First-principles data

solid Zn(C8H14NO)2 (C8H14NO has SMILES CC([O-])=CC(C)=NC(C)C), molecular crystal, space group Iba2, 4 formula units per primitive cell by rev-vdW-DF2 => mean Zn-O bond length 1.979 Å, mean Zn-N bond length 1.991 Å, shortest intermolecular C-H contact 2.73 Å, shortest intermolecular H-H contact 2.23 Å, shortest intermolecular C-C contact 3.40 Å, shortest intermolecular Zn-C contact 4.39 Å